First-principles data

DFT (r2SCAN) predicts that monoclinic Sc2Si2S7 (space group P21/c) has an average volume per atom of 20.9 Å^3/atom.

DFT (r2SCAN) predicts that the hexagonal Mg2Zn (10-10) surface (space group P63/mmc) has an E_surf of 0.61 J/m^2.